{"compound": "Pt₂RhTa", "space_group": "P4/mmm", "method": "r2SCAN", "Vzz(Ta) [×10²¹ V/m²]": -0.35, "abs(CQ) for Ta [MHz]": 27.0, "highest Ta NQR frequency [MHz]": 5.78}
{"compound": "Os₂OCl₈", "space_group": "C2/m", "method": "r²SCAN+rVV10", "Vzz(Os) [×10²¹ V/m²]": 17.3, "Os-site field-gradient asymmetry parameter": 0.88, "abs(CQ) for Os [MHz]": 360, "highest Os NQR frequency [MHz]": 202}
{"compound": "PtBa₂Si", "space_group": "R3m", "method": "r²SCAN+rVV10", "Vzz(Pt) [×10²¹ V/m²]": 33.4, "Pt-site field-gradient asymmetry parameter": 0.00}
{"compound": "ScPt2Zn3", "space_group": "P6/mmm", "method": "r2SCAN", "Vzz(Pt) [×10²¹ V/m²]": 7.60, "Pt-site field-gradient asymmetry parameter": 0.00}
{"compound": "Ca2RhAuN", "space_group": "P4/mmm", "method": "r2SCAN", "Vzz(Au) [×10²¹ V/m²]": -2.82, "Au-site field-gradient asymmetry parameter": 0.00, "abs(CQ) for Au [MHz]": 37.2, "highest Au NQR frequency [MHz]": 18.6}
{"compound": "AuRh₂Si", "space_group": "P4/mmm", "method": "r2SCAN", "Vzz(Si) [×10²¹ V/m²]": -1.60}
{"compound": "AuY₂Si₃", "space_group": "Fmmm", "method": "r2SCAN", "Vzz(Au) [×10²¹ V/m²]": 5.02, "Au-site field-gradient asymmetry parameter": 0.13, "abs(CQ) for Au [MHz]": 66.4, "highest Au NQR frequency [MHz]": 33.3}
{"compound": "AuAg₂Mg₈", "space_group": "C2/m", "method": "r2SCAN", "Vzz(Au) [×10²¹ V/m²]": 10.0, "Au-site field-gradient asymmetry parameter": 0.80, "abs(CQ) for Au [MHz]": 132, "highest Au NQR frequency [MHz]": 73.0}
{"compound": "Au₃Pd₄Ni", "space_group": "I4/mmm", "method": "r2SCAN", "Vzz(Ni) [×10²¹ V/m²]": 2.03, "Ni-site field-gradient asymmetry parameter": 0.18, "abs(CQ) for Ni [MHz]": 7.95, "highest Ni NQR frequency [MHz]": 4.00, "Vzz(Pd) [×10²¹ V/m²]": 2.34, "Pd-site field-gradient asymmetry parameter": 0.59}
{"compound": "Fe2RhAu", "space_group": "I4/mmm", "method": "r2SCAN", "Vzz(Rh) [×10²¹ V/m²]": 0.52, "Vzz(Au) [×10²¹ V/m²]": 13.4, "Au-site field-gradient asymmetry parameter": 0.00}
{"compound": "IrLaF₆", "space_group": "P3̄1c", "method": "r2SCAN", "Vzz(Ir) [×10²¹ V/m²]": 1.86, "Ir-site field-gradient asymmetry parameter": 0.00}
{"compound": "Ga₃AuY", "space_group": "I4̄m2", "method": "r2SCAN", "Vzz(Au) [×10²¹ V/m²]": -15.2, "Au-site field-gradient asymmetry parameter": 0.00, "abs(CQ) for Au [MHz]": 201, "highest Au NQR frequency [MHz]": 101}
{"compound": "AuPtBa₂N", "space_group": "P4/mmm", "method": "r²SCAN+rVV10", "Vzz(Au) [×10²¹ V/m²]": -7.48, "Au-site field-gradient asymmetry parameter": 0.00}
{"compound": "Hg₂P₃Cl", "space_group": "C2/c", "method": "r2SCAN", "Vzz(Hg) [×10²¹ V/m²]": -57.6, "Hg-site field-gradient asymmetry parameter": 0.12, "abs(CQ) for Hg [MHz]": 539, "highest Hg NQR frequency [MHz]": 270}
{"compound": "Pd₃IrLa₂As₄", "space_group": "P4̄m2", "method": "r2SCAN", "Vzz(Ir) [×10²¹ V/m²]": -13.7, "Ir-site field-gradient asymmetry parameter": 0.00}
{"compound": "C₁₈H₂₄Au₂Cl₂N₈P₂", "space_group": "P1̄", "method": "r²SCAN+rVV10", "Vzz(Au) [×10²¹ V/m²]": -59.5, "Au-site field-gradient asymmetry parameter": 0.08, "abs(CQ) for Au [MHz]": 787, "highest Au NQR frequency [MHz]": 394}
{"compound": "Ag₃PtHf₂", "space_group": "P4mm", "method": "r2SCAN", "Vzz(Pt) [×10²¹ V/m²]": -16.1, "Pt-site field-gradient asymmetry parameter": 0.00}
{"compound": "AlPt₂MgSr₂", "space_group": "Ibam", "method": "r2SCAN", "Vzz(Pt) [×10²¹ V/m²]": 5.89, "Pt-site field-gradient asymmetry parameter": 0.76, "Al-site field-gradient asymmetry parameter": 0.49}
{"compound": "PtIr₂Mg₃Gd₂La", "space_group": "Amm2", "method": "r2SCAN", "Vzz(Ir) [×10²¹ V/m²]": 16.7, "Ir-site field-gradient asymmetry parameter": 0.68, "abs(CQ) for Ir [MHz]": 330, "highest Ir NQR frequency [MHz]": 177}
{"compound": "Ag₅Pt", "space_group": "Cm", "method": "r2SCAN", "Vzz(Pt) [×10²¹ V/m²]": -8.07, "Pt-site field-gradient asymmetry parameter": 0.30}
{"compound": "AuAg₃", "space_group": "Pmmm", "method": "r2SCAN", "Vzz(Au) [×10²¹ V/m²]": -6.09, "Au-site field-gradient asymmetry parameter": 0.61, "abs(CQ) for Au [MHz]": 80.5, "highest Au NQR frequency [MHz]": 42.7}
{"compound": "Ca2Pt3Sb", "space_group": "R-3m", "method": "r2SCAN", "Vzz(Pt) [×10²¹ V/m²]": -18.7, "Pt-site field-gradient asymmetry parameter": 0.50}
{"compound": "Au₃PtBa₂Sb₄", "space_group": "P4̄m2", "method": "r²SCAN+rVV10", "Vzz(Pt) [×10²¹ V/m²]": -3.39, "Pt-site field-gradient asymmetry parameter": 0.00}
{"compound": "ReHgO₄", "space_group": "P2₁/c", "method": "r²SCAN+rVV10", "Vzz(Hg) [×10²¹ V/m²]": -37.1, "Hg-site field-gradient asymmetry parameter": 0.17, "abs(CQ) for Hg [MHz]": 347, "highest Hg NQR frequency [MHz]": 174, "Re-site field-gradient asymmetry parameter": 0.85}